According to r2SCAN with semicore states, an O atom (bonded to 2 In and 2 Zn at 1.92 to 2.46 Å) in a-InGaZnO4 at a low density of 4.75 g/cm³ (defect-free, quenched sample 2) (remark: such values missed their lab check; a learned potential made the glass) has a ¹⁷O NMR quadrupolar coupling parameter C_Q of 3.68 MHz.

At the r2SCAN level, an Ag_i center in α-quartz O2Si (net spin 1 μB at charge 0 and 0 μB at charge -1, in a metastable form at charge -1) (remark: one charge is never the lowest (negative U); such barriers missed their lab check, and real ones can be far lower) shows a classical electron capture barrier at charge 0 from the configuration coordinate diagram of 0.03 eV and a Marcus-theory energy barrier to electron capture, initial charge 0 of 0.02 eV.